formula, space group, system, method, remark, result
orthorhombic Co2C(001) slab, Pnnm, 7.1 Å thin film, GGA-PBE, -, density of states within about 0.2 eV of the Fermi level 1.460 states/eV per atom
cubic Sr4Zr3TiO12, Im-3m, -, SevenNet-0+D3(BJ) (machine-learned potential), doubtful: the cell and its end members may not have kept one structure, energy of mixing from SrTiO3 and SrZrO3 in the Pm-3m structure 14.12 meV/atom